amorphous In-Zn oxide (In:Zn = 2:1)
functional: HSE06
remark: a learned potential made the glass
share of the lowest empty state on In: 37 %
share of the lowest empty state on Zn: 13 %
share of the lowest empty state on O: 50 %

hydroxylated (0001) surface of α-Al2O3 with a bridging OH density of 15.3 nm⁻², Zr atom (bonded to 4 F, and to 3 O of the surface) of intact adsorbed ZrF4, 0.73 nm⁻² coverage
functional: PBEsol ΔSCF on r2SCAN+rVV10 geometries
remark: its lab check passed, but had no case like this; its calibration, in a metal, may not carry over; less sure for a transition metal in a compound
core-level Zr 3d5/2 binding energy (from the vacuum level of the adsorbate-free surface, calibrated to one measured line): 186.10 eV

RuSi [Pm-3m], (211) surface
functional: r2SCAN+rVV10//rev-vdW-DF2
remark: not checked against measurements
surface energy: 2.37 J/m²

gaseous ZrHCl2, name: dichlorohydridozirconium
functional: ωB97M-V//ωB97X-D3(BJ)
change in the cation's energy on relaxing from the neutral's geometry: -0.39 eV

amorphous Ga-Zn oxide (Ga:Zn = 2:1), Zn atom (neighbours O at 1.91, 1.95, 1.97 and 2.07 Å; nearest metal Ga at 2.98 Å; 3.6 Å from the defect) at an O vacancy holding one H (charge 0; as H on metal; the missing O was bonded to 2 Ga and 1 Zn; nearest metals Zn at 1.6 Å, Ga at 1.9 Å, Ga at 2.2 Å, Zn at 3.3 Å and Zn at 3.6 Å)
functional: LAK on r2SCAN geometries
remark: a learned potential made the glass; this form is never the stable one in HSE06
net s spin on the atom (in its PAW sphere): -0.003 electrons
net p spin on the atom (in its PAW sphere): -0.002 electrons
net d spin on the atom (in its PAW sphere): 0.002 electrons

o-HfO2 (Pca2₁, polar), +1% biaxial strain relative to the polar phase's (101) plane, lowest-energy orientation for this phase
functional: r2SCAN+rVV10
effective coordination number of Hf: 6.8
mean bond length of Hf: 2.138 Å
effective coordination number of O: 3.4
mean bond length of O: 2.137 Å

P21/c monoclinic phase of ZrO2 with Gd dopants on 3.12% of cation sites and Ta co-dopants on 3.12%, relaxed lattice parameters and positions (zero stress), one Zr30GdTaO64 SQS, no configurational averaging
functional: r2SCAN+rVV10
remark: not checked against measurements
Hill bulk modulus: 164 GPa
Hill shear modulus: 92 GPa

an O vacancy near the interface of amorphous HfO2 on amorphous SiO2, 5.4 Å into the amorphous SiO2 from interface 1, total charge 0, reaction: Si-Si + H2 → Si-H + H-Si
functional: r2SCAN+rVV10
remark: one path at one site in one model; not checked against measurements
energy of the initial state relative to the neutral site alone and H2 in the gas: -0.12 eV
energy of the transition state relative to the neutral site alone and H2 in the gas: 3.15 eV

glassy InGaZnO4, O atom (bonded to 2 Ga and 2 Zn; 3.87 Å from the defect) at an O vacancy (charge 0; the missing O was bonded to 2 Ga and 1 Zn; nearest metals Ga at 1.6 Å, Zn at 1.6 Å, Ga at 1.7 Å, Zn at 3.1 Å and In at 3.3 Å)
functional: r2SCAN
remark: not checked against measurements; a learned potential made the glass; with the core hole its sign may differ
initial-state O 1s binding-energy shift (relative to its element's mean in the defect-free film): -0.11 eV
initial-state O 1s binding-energy shift (relative to the same atom without the defect): 0.18 eV

NiSi(010) surface without adsorbates (Pnma indexing, shortest axis b), etch step HCl(g) → Cl (on 2 Ni) + H (on 1 Si) (HCl breaking its H-Cl bond), 1.13 nm² supercell
functional: transition-state theory on rev-vdW-DF2//r2SCAN+rVV10
remark: not checked against measurements; the surface is metastable, as it has a lower form
log10 of the rate of crossing the barrier in s⁻¹ (from the gas at 1 Torr, per free site, 600 °C): 4.7

0.25 ML O(hcp)/Ru(0001)-(2×2), C atom (bonded to 3 H and N; one of 8 alike) of intact adsorbed Zr(NMe2)4, 0.99 nm⁻² coverage
functional: RPBE ΔSCF on r2SCAN+rVV10 geometries
remark: not checked against measurements
core-level C 1s binding-energy shift (relative to C bonded to 3 H and N in gaseous Zr(NMe2)4, after adding the adsorbate-free surface's work function): -1.07 eV

B2 NiAl [Pm-3m], vanadium (V, which isn't a vacancy) on Ni's site
functional: RPBE
remark: not checked against measurements
relaxation volume: 6.5 Å³
local moment on the solute: 1.9 μB
change in the total moment from the defect: 2.6 μB
slope of the formation energy with tensile biaxial strain in the (001) plane: -42 meV/%
slope of the formation energy with tensile strain under uniaxial stress along [100]: -13 meV/%

isolated GaN(11-20) slab of 8 cation planes built from the P6_3mc wurtzite phase, clean surface
functional: one-shot HSE06 on r2SCAN+rVV10 orbitals and geometries
remark: not checked against measurements; the k-mesh can miss a band edge
electron affinity (from the bulk band edge, mean of both faces): 3.50 eV

In-Zn-O in the amorphous phase (In:Zn at. ratio 1:1), O atom (bonded to 3 In and 1 Zn at 1.93 to 2.50 Å), defect-free quenched configuration #2
functional: r2SCAN
remark: such values missed their lab check; a learned potential made the glass
quadrupole coupling C_Q of ¹⁷O: 2.75 MHz
field-gradient asymmetry η: 0.49

reaction Rh(acac)* + O* → Rh* + CH3C(O)2CHC(CH3)O* on Rh(211), acac: acetylacetonate
functional: rev-vdW-DF2
remark: this method missed its lab check
activation barrier from the separately adsorbed reactants: 1.61 eV

gas-phase reaction SnH3Br → SnH2 + HBr
functional: ωB97M-V//PBE0-D3(BJ)
remark: not checked against measurements
activation enthalpy at 298 K (one step): 198.6 kJ/mol
Gibbs energy of activation at 298 K and 1 bar (one step): 194 kJ/mol
Gibbs energy of activation at 500 K and 1 bar (one step): 192 kJ/mol
Gibbs energy of activation at 700 K and 1 bar (one step): 190 kJ/mol

amorphous multicomponent oxide with In, Ga and Zn cations in a mole ratio of 2:1:3, Zn atom (bonded to 4 O; to 3 O without the defect; 2.93 Å from the defect) at an O vacancy (charge +2; the missing O was bonded to 2 In, 1 Ga and 1 Zn; nearest metals In at 2.2 Å, Ga at 2.3 Å, In at 2.3 Å, Zn at 2.9 Å and Zn at 3.4 Å)
functional: r2SCAN
remark: such values missed their lab check; a learned potential made the glass; includes a lasting rearrangement of the glass
quadrupole coupling C_Q of ⁶⁷Zn: -28.2 MHz
field-gradient asymmetry η: 0.76

gas-phase electron-impact dissociative ionization OAc + e⁻ → CH3⁺ + CO2 + 2e⁻, parent molecule: the neutral radical of the acetato ligand
functional: r2SCAN-D4//ωB97X-D3(BJ)
remark: not checked against measurements
thermochemical threshold energy at 0 K: 9.68 eV

polar orthorhombic (Pca21) ZrO2 with Y on 12.5% of the cation sites and Ta on 12.5% of the cation sites, relaxed lattice parameters and positions (zero stress), one Zr24Y4Ta4O64 SQS, no configurational averaging
functional: LDA
remark: not checked against measurements
Hill bulk modulus: 215 GPa
Hill shear modulus: 105 GPa

unpassivated clean AlN(11-20) surface, reaction Mg (adatom) + Al (top layer) → Mg (top layer) + Al (adatom) (an adatom's exchange into the top layer), 1.07 nm² supercell
functional: transition-state theory on RPBE//r2SCAN+rVV10
remark: not checked against measurements
log10 of the rate constant of crossing the barrier in s⁻¹ (1100 °C): 7.7
log10 of the rate constant of crossing the barrier in s⁻¹ (1350 °C): 8.5
log10 of the rate constant of crossing the barrier in s⁻¹ (1600 °C): 9.1

substitutional N at the O site in a-InGaZnO with In:Ga:Zn = 2:3:1, fourfold-coordinated O site, originally 1.91 Å from Ga, 1.95 and 1.98 Å from two Zn, 2.20 Å from In, Fermi level at the bottom of the conduction band, ½N2 and ½O2 as references
functional: DD-PBE0
remark: a learned potential made the glass; not checked against measurements, and a related check on crystals missed; one site in one model
formation energy (charge -1): 2.89 eV

gaseous IrOCl, name: chlorooxoiridium
functional: binary-encounter-Bethe (BEB) theory on Hartree-Fock orbitals with an ωB97M-V threshold
remark: not checked against measurements; Hartree-Fock's electronic state may differ from DFT's
total electron-impact ionization cross section at 100 eV: 8.74 Å²
total electron-impact ionization cross section at 200 eV: 7.24 Å²
total electron-impact ionization cross section at 500 eV: 4.41 Å²
total electron-impact ionization cross section at 1000 eV: 2.71 Å²

gas-phase dissociation ZrCp(NMe2)2 → ZrCp(NMe2) + NMe2
functional: B2GP-PLYP-D3(BJ)//ωB97X-D3(BJ)
remark: not checked against measurements
bond dissociation energy at 0 K: 3.94 eV

the gas-phase reaction Ga(NMe2)2 → Ga(NMe2) + NMe2
functional: a collision-limit estimate on PBE0-D3(BJ)
remark: not checked against measurements
log10 of an upper bound on the high-pressure rate constant in s⁻¹ (200 °C): 7.6
log10 of an upper bound on the high-pressure rate constant in s⁻¹ (300 °C): 9.5
log10 of an upper bound on the high-pressure rate constant in s⁻¹ (400 °C): 10.9